{"formula": "wurtzite AlN(0001) film sandwiched between two Al(111) electrodes under short-circuit boundary conditions", "case": "10 cation planes thick, fcc Al strained to fit the film, abrupt single-domain model, at the interface that the polarization points away from", "xc": "r2SCAN+rVV10", "remark": "not checked against measurements; an electrode reconstructed", "distance from the film's outermost cations to the electrode's first plane [Å]": 2.85, "buckling of the electrode's first plane [Å]": 2.01, "Bader charge of the nearer half of the electrode [e/nm²]": 6.88, "mean Bader charge of the film's outermost N [e]": -2.41, "greatest height of the film's N beyond its outermost cations [Å]": 0.62}
{"formula": "amorphous SiO2 after drying, with 1.4 free OH/nm² and exposed, strained Si centers", "case": "C atom (in C4H12NSi; bonded to 2 H, N and C; one of 2 alike) of reacted SiH2(NEt2)2 (split into C4H12NSi (on O) and C4H10N (on Si)), coverage 0.69 per nm²", "xc": "r2SCAN ΔSCF on r2SCAN+rVV10 geometries", "remark": "its lab check passed, but had no case like this; one small patch, and a learned potential made the glass; the surface is metastable, as it has a lower form; other products may be lower", "core-level C 1s binding energy (from the vacuum level of the adsorbate-free surface, calibrated to one measured line) [eV]": 291.39}
{"formula": "AlH(CH3)2Cl* + TiCl3* → Al(CH3)2Cl* + TiHCl3* on Al3Ti(110) (Al termination)", "xc": "RPBE//rev-vdW-DF2", "remark": "this method puts whole depositions too far uphill; an adsorbate has partly split", "reaction energy (each species adsorbed separately) [eV]": -0.24}
{"formula": "reduced-density amorphous InGaZnO4 (ρ = 5.24 g cm⁻³)", "case": "O atom (of a hydroxyl; neighbours In at 2.18 Å (which has 3 O), In at 2.38 Å (6 O), In at 2.42 Å (5 O); H at 0.969 Å; 0.97 Å from the defect) at interstitial H (charge -1; as a hydroxyl; nearest metals Ga at 2.6 Å, In at 2.7 Å, In at 2.7 Å, In at 2.9 Å and Zn at 3.0 Å)", "xc": "HSE06 on r2SCAN geometries", "remark": "such values missed their lab check; a learned potential made the glass; metals trap two of the electrons, and in HSE06 such forms are almost never as stable as charge +1; includes a lasting rearrangement of the glass", "quadrupole coupling C_Q of ¹⁷O [MHz]": -6.46, "field-gradient asymmetry η": 0.54}
{"formula": "LiRhIn2", "sg": "Fm-3m", "case": "r2SCAN structure", "xc": "DFT (PBEsol)", "product ρλ of resistivity and mean free path (constant mean free path) [×10⁻¹⁶ Ω m²]": 9.45}
{"formula": "a free-standing (111) film of 5 cation layers cut from monoclinic (P21/c) HfO2", "case": "with 4 × (O replaced by 2 F) on each face per 49 Å² cell", "xc": "r2SCAN+rVV10", "remark": "not checked against measurements", "effective coordination number in cation layer 1 (counted from the surface, mean of both faces)": 6.3, "effective coordination number in cation layer 2 (counted from the surface, mean of both faces)": 6.7, "effective coordination number in cation layer 3 (counted from the surface, mean of both faces)": 6.7}
{"formula": "Y single atom on freestanding 1H-MoS2 (monolayer) with a 21.8° tilt grain boundary of 5-7 dislocation cores and S-S bonds", "case": "where it lands, in a periodic sheet of 120 atoms", "xc": "r2SCAN+rVV10", "remark": "the cell has a second, opposite boundary", "highest filled level relative to the vacuum (on the atom's side) [eV]": -4.91, "lowest empty level relative to the vacuum (on the atom's side) [eV]": -4.71}
{"formula": "wurtzite AlN", "sg": "P63mc", "case": "tin in an interstitial position (Sn_i), in the lowest form on its migration path", "xc": "DFT (PBEsol)", "remark": "depends on the cell's size; a rival form or path lies close; not checked against measurements", "lowest principal value of the elastic dipole (positive if it expands the crystal) (charge 0) [eV]": 29.3, "middle principal value of the elastic dipole (positive if it expands the crystal) (charge 0) [eV]": 34.6, "highest principal value of the elastic dipole (positive if it expands the crystal) (charge 0) [eV]": 38.8}
{"formula": "intermediate in the gas-phase ligand metathesis CuCl + BH3 → CuH + BH2Cl", "case": "singlet, with both the old and the new bonds", "xc": "ωB97X-D3(BJ)", "Cu-Cl distance (bond that the reaction breaks) [Å]": 2.22, "Cu-Cl Mayer bond order (bond that the reaction breaks)": 0.55, "B-H distance (bond that the reaction breaks) [Å]": 1.32, "B-H Mayer bond order (bond that the reaction breaks)": 0.61, "Cu-H distance (bond that the reaction forms) [Å]": 1.67, "Cu-H Mayer bond order (bond that the reaction forms)": 0.38}
{"formula": "gas-phase reaction InCl2(OMe) → InCl2 + OMe", "xc": "PBE0-D3(BJ)", "In-O distance to the leaving ligand in the reactant [Å]": 1.957, "total Wiberg-Mayer bond order to the leaving ligand": 0.80, "relaxed force constant of the bond that breaks [N/m]": 317, "Bader charge on the leaving ligand in the reactant [e]": -0.58, "electronic dissociation energy to unrelaxed fragments [kJ/mol]": 280}
{"formula": "single gas-phase pair of neutral N and Xe atoms", "case": "lowest electronic state found, positive if the Xe end is positive", "xc": "scalar-relativistic r2SCAN", "dipole moment (1.8 Å apart) [D]": 3.47, "dipole moment (2 Å apart) [D]": 3.46, "dipole moment (2.2 Å apart) [D]": 1.12, "dipole moment (2.4 Å apart) [D]": 0.88, "dipole moment (2.6 Å apart) [D]": 0.62, "dipole moment (2.8 Å apart) [D]": 0.40}
{"formula": "unsupported (101) nanosheet comprising 6 cationic layers of t-ZrO2 (P42/nmc)", "case": "indexed on a 3.6 × 3.6 × 5.2 Å cell, bare, doped with 2 Gd for Zr and 1 O vacancy per 45 Å² cell, dopants in the middle layers", "xc": "one-shot HSE06 on r2SCAN+rVV10 orbitals and geometries", "remark": "not checked against measurements; the doped film is only metastable; the k-mesh can miss a band edge; 4f levels left out", "ionisation energy (face with the higher vacuum level) [eV]": 7.88, "ionisation energy (face with the lower vacuum level) [eV]": 7.83, "electron affinity (face with the higher vacuum level) [eV]": 2.43, "electron affinity (face with the lower vacuum level) [eV]": 2.38, "calculated band gap (counting any surface states) [eV]": 5.5}
{"formula": "H2S adsorbed on amorphous Si3N4 (NH2: 4.3 nm⁻², NH: 4.3 nm⁻²)", "case": "coverage 0.86 per nm², intact", "xc": "ωB97M-V//r2SCAN+rVV10", "remark": "not checked against measurements; one small patch, and a learned potential made the glass; the surface is metastable, as it has a lower form", "adsorption energy (negative if bound) [eV]": -0.45}
{"formula": "unimolecular decomposition of VOBr2(g) to VOBr(g) and Br(g)", "xc": "CCSD(T)//ωB97X-D3(BJ)", "remark": "not checked against measurements; some of this molecule's thresholds have a large triples correction", "bond dissociation energy at 0 K [eV]": 3.57}
{"formula": "polar orthorhombic (Pca21) ZrO2 with Sn on 6.25% of the cation sites and uncompensated vacancies on 1.56% of the O sites", "case": "stress-free, one quasi-random Zr30Sn2O63 cell", "xc": "DFT (PBEsol)", "remark": "not checked against measurements", "Hill bulk modulus [GPa]": 187, "Hill shear modulus [GPa]": 95}
{"formula": "NbRh", "sg": "Pmma", "xc": "TASK", "remark": "not checked against measurements; the lattice has imaginary phonons at 295 K in one or more functionals", "ballistic conductance per area (across the (001) plane) [×10¹⁵ S/m²]": 0.913, "ballistic conductance per area (across the (100) plane) [×10¹⁵ S/m²]": 0.704, "ballistic conductance per area (across the (010) plane) [×10¹⁵ S/m²]": 0.969, "ballistic conductance per area (across the (110) plane) [×10¹⁵ S/m²]": 0.975, "ballistic conductance per area (across the (101) plane) [×10¹⁵ S/m²]": 0.903, "ballistic conductance per area (across the (011) plane) [×10¹⁵ S/m²]": 1.03}
{"formula": "bond scission in adsorbed SiHOC(CH3)(CHC(CH3)(O)) yielding the adsorbates SiOC(CH3)(CHC(CH3)(O)) and H on the Si-terminated (011) facet of PtSi (cell edges b < a < c)", "xc": "r2SCAN+rVV10//rev-vdW-DF2", "remark": "the same calculation in rev-vdW-DF2 missed its lab check", "activation barrier from the adsorbed reactant [eV]": 0.71}
{"formula": "α-MoO3(010) following HF adsorption on the bare surface to θ = 7.0 nm⁻²", "case": "1.29 nm² cell", "xc": "r2SCAN+rVV10", "remark": "a rebuilt layer, which a real surface needn't reach; the slab may be too thin", "mean Bader charge (added H bonded to 1 O) [e]": 0.65, "mean H-O bond length (added H bonded to 1 O) [Å]": 0.994}
{"formula": "gas-phase reaction GeH3Et → GeH2 + C2H6", "xc": "PBE0-D3(BJ)", "remark": "not checked against measurements", "reaction enthalpy at 298 K [kJ/mol]": 139.0, "reaction entropy at 298 K and 1 bar [J/(mol K)]": 137}
{"formula": "the gas-phase dissociative electron attachment e⁻ + AlH(NEt2) → AlH + NEt2⁻", "xc": "ωB97M-V//ωB97X-D3(BJ)", "remark": "not checked against measurements", "thermochemical threshold energy at 0 K [eV]": 1.58}
{"formula": "gas-phase protolysis Ru(EtCp)2 + HI → Ru(EtCp)I + EtCpH", "case": "EtCpH: 1-ethylcyclopentadiene", "xc": "ωB97M-V//ωB97X-D3(BJ)", "remark": "this method missed its lab check on transition metals' reaction enthalpies", "reaction enthalpy at 298 K [kJ/mol]": 174.2, "Gibbs energy of reaction at 100 °C and 1 bar [kJ/mol]": 145.6, "Gibbs energy of reaction at 200 °C and 1 bar [kJ/mol]": 138.3, "Gibbs energy of reaction at 300 °C and 1 bar [kJ/mol]": 131.2, "Gibbs energy of reaction at 400 °C and 1 bar [kJ/mol]": 124.3}
{"formula": "shorted thin-film capacitor of wurtzite-structured GaN(0001) with N-terminated TaN(111) as top and bottom electrodes", "case": "8 cation planes thick, rock-salt TaN strained to fit the film, abrupt single-domain model", "xc": "r2SCAN+rVV10", "remark": "this method missed its lab check; an electrode reconstructed; includes any change in the interface's bonding", "change in the electron barrier on polarization switching (pointing away from the electrode minus toward it) [eV]": 0.32, "change in the electron barrier on polarization switching (pointing away from the electrode minus toward it, scaled to a thick film) [eV]": 0.33, "effective screening length [Å]": 0.011}
{"formula": "gas-phase dissociative ionization e⁻ + SnMeF → SnMe⁺ + F + 2 e⁻", "xc": "B2GP-PLYP-D3(BJ)//ωB97X-D3(BJ)", "remark": "not checked against measurements", "thermochemical threshold energy at 0 K [eV]": 11.78}
{"formula": "monoclinic ZrO2(-111), hydroxylated (4.5 bridging OH per nm²)", "case": "HfCl4 adsorbed, 1.33 nm² cell", "xc": "transition-state theory on rev-vdW-DF2//r2SCAN+rVV10", "remark": "not checked against measurements; includes a rearrangement of the surface", "Arrhenius activation energy of molecular desorption (250 °C) [eV]": 2.84, "log10 of the rate constant of molecular desorption in s⁻¹ (150 °C)": -16.5, "log10 of the rate constant of molecular desorption in s⁻¹ (250 °C)": -10.0, "log10 of the rate constant of molecular desorption in s⁻¹ (350 °C)": -5.6, "log10 of the rate constant of molecular desorption in s⁻¹ (450 °C)": -2.5}